Computed values

compound; space group; case; method; remark; ε(0)
InAlP2; P-4m2; +1% uniaxial strain along [001]; DFT (PBEsol); -; 12.1
Rb₂AgCoCl₆; P3̄m1, no. 164; -; DFT (PBEsol); doubtful; 6.9